DFT results

gas-phase dissociative electron attachment e⁻ + WO2(OtBu)2 → WO(OtBu)2⁻ + O / PBE0-D3(BJ)//ωB97X-D3(BJ) (remark: not checked against measurements) / thermochemical threshold at 0 K 6.49 eV
gas-phase ion-pair formation e⁻ + YEt2(NH2) → YEt(NH2)⁺ (rearranged) + C2H5⁻ + e⁻ / r2SCAN-D4//ωB97X-D3(BJ) (remark: not checked against measurements) / thermochemical threshold at 0 K 8.15 eV